[DFT-PBEsol] C49 ZrSi2, V_Si× defect (next to 2 Si and 6 Zr), 30-atom supercell: density of states within about 0.4 eV of the Fermi level = 0.260 states/eV per atom
[DFT-PBEsol] ScLiSn in F-43m, cubic: density of states within about 0.4 eV of the Fermi level = 0.235 states/eV per atom
[optB88-vdW] ullmannite NiSbS, Cl_S defect, 1 of 8 replaced: density of states within about 0.4 eV of the Fermi level = 0.420 states/eV per atom
[optB86b-vdW] Hf2CN in C2/m, monoclinic (remark: doubtful: the average over energy may be far from the value at the Fermi level itself, and can even change the other way): density of states within about 0.4 eV of the Fermi level = 0.270 states/eV per atom
[DFT-r2SCAN] WMoP3As in Cm, neutral As vacancy, 36-atom cell: density of states within about 0.4 eV of the Fermi level = 0.421 states/eV per atom
[DFT-r2SCAN] Ti2MoWH2 in Cm, neutral B interstitial, 24-atom cell: density of states within about 0.4 eV of the Fermi level = 0.496 states/eV per atom
[vdW-DF] TaSnSe4 in P-3m1, trigonal, Nb_Ta defect, Nb doping level: 16.7% (remark: doubtful): density of states within about 0.4 eV of the Fermi level = 0.554 states/eV per atom
[DFT-PBE] NiIr in P4/mmm, tetragonal: density of states within about 0.4 eV of the Fermi level = 1.421 states/eV per atom, shear modulus (Hill average) = 130.2 GPa, Young's modulus (Hill average) = 337.2 GPa, Poisson's ratio (Hill average) = 0.295, longitudinal speed of sound in a polycrystal = 5.232 km/s, transverse speed of sound in a polycrystal = 2.824 km/s
[PBE+SOC] TaNbTe4Se4 in P2: density of states within about 0.4 eV of the Fermi level = 0.316 states/eV per atom
[DFT (LDA)] Al in I4/mmm: density of states within about 0.4 eV of the Fermi level = 0.379 states/eV per atom
[r2SCAN+D3(BJ)] Ag6InSn in P4/mmm, tetragonal: density of states within about 0.4 eV of the Fermi level = 0.310 states/eV per atom
[DFT-r2SCAN] Pt3SSe5 in P3m1, trigonal, V_Pt× defect (site 3 of 3), 36-atom supercell: density of states within about 0.4 eV of the Fermi level = 0.312 states/eV per atom
[PBE+D2] Mo7RuN8 in P-3m1, trigonal: density of states within about 0.4 eV of the Fermi level = 0.489 states/eV per atom
[RPBE] HfTaS2Se2, freestanding sheet (remark: doubtful): density of states within about 0.4 eV of the Fermi level = 0.364 states/eV per atom
[DFT-PBEsol] Mn3FeCo4B4 in Amm2: density of states within about 0.4 eV of the Fermi level = 0.849 states/eV per atom, spin polarisation near the Fermi level = -6.35 %, largest spin moment on one atom = 1.396 μB, energy of mixing from FeCoB and MnCoB in the Fmmm structure = -4.300 meV/atom
[LAK] Pd in Fm-3m, Ir substituting for Pd, 1 in 27 (remark: doubtful): density of states within about 0.4 eV of the Fermi level = 1.470 states/eV per atom